At the PBE level, TlSe-type TlInSe₂ shows an enthalpy of formation of -0.53 eV per atom.

According to r²SCAN, Cs₂Au₂CdAs₂ [C2/m, #12] has an enthalpy of formation of -0.52 eV per atom.

As measured, Mn2O3 (cubic, Ia-3) has a formation enthalpy of -959 kJ/mol. According to r²SCAN, Mn2O3 [Immm] has an enthalpy of formation of -1.99 eV per atom.

At the PBE level, CuPN2 [I-42d] shows an enthalpy of formation of -0.10 eV per atom.

At the r2SCAN+rVV10 level, CsCrICl₂ [Fmmm, #69] shows an enthalpy of formation of -1.56 eV per atom.

According to r2SCAN+rVV10, KAg₂NbSe₄ [I4̄2m, #121] has an enthalpy of formation of -0.68 eV per atom.

At the r²SCAN level, BaAg₂TiSe₄ [P2, #3] shows an enthalpy of formation of -1.14 eV per atom.

In experiments on PbO2 (plattnerite, P42/mnm), the formation enthalpy is -277.4 kJ/mol (298.15 K). At the PBE level, PbO2 [I4/mmm] shows an enthalpy of formation of -0.43 eV per atom.

According to r²SCAN, La2Pd2Cu15 [R-3m] has an enthalpy of formation of -0.17 eV per atom.

According to PBE, NdSmMg₂Ag₄ [P4/mmm, #123] has an enthalpy of formation of -0.30 eV per atom.

Experiment gives HgO (red, Pnma) a formation enthalpy of -90.79 kJ/mol (single crystal, 298.15 K). At the PBE level, zinc-blende HgO (spin-unpolarized) shows an enthalpy of formation of -0.17 eV per atom.

According to r2SCAN+rVV10, CsCrBr₃ [C2/m, #12] has an enthalpy of formation of -1.47 eV per atom.

According to r2SCAN+rVV10, Cs₂FeSbS₄ [C2, #5] has an enthalpy of formation of -0.93 eV per atom.

At the r²SCAN level, Sr₂CaWO₆ [R3m, #160] shows an enthalpy of formation of -2.99 eV per atom.

According to r²SCAN, CaB₂C₄ [I4/mmm, #139] has an enthalpy of formation of 0.13 eV per atom.

At the r²SCAN level, BaPdF₄ [P4₂/mmc, #131] shows an enthalpy of formation of -2.77 eV per atom.

According to r²SCAN, Heusler Fe₂MnGe has an enthalpy of formation of 0.01 eV per atom.

According to r²SCAN, Y₂ZnGe [Amm2, #38] has an enthalpy of formation of -0.75 eV per atom.

At the r2SCAN+rVV10 level, LiCaCo(OH)6 [R3] shows an enthalpy of formation of -1.56 eV per atom.

At the r²SCAN level, CaRhGe [Pnma, #62] shows an enthalpy of formation of -0.80 eV per atom.

According to r²SCAN, NaTl₂ [Fd3̄m, #227] has an enthalpy of formation of -0.04 eV per atom.

According to r2SCAN+U, Ra2TaMoO6 [Fm-3m] has an enthalpy of formation of -3.01 eV per atom.

According to r²SCAN, MnFe₃B₂ [Fmm2, #42] has an enthalpy of formation of -0.24 eV per atom.

At the r²SCAN level, Mn₃Ni₂PtAs₃ [I4̄m2, #119] shows an enthalpy of formation of -0.44 eV per atom.